First-principles data

We ran rev-vdW-DF2 with HSE06 band edges on a Sc-on-Si substitution in 3C-carborundum (using elemental reference phases for the atomic chemical potentials) (remark: not checked against measurements) and found that its formation energy with Fermi level in mid gap is 2.67 eV and its most stable charge with Fermi level in mid gap is -1 e.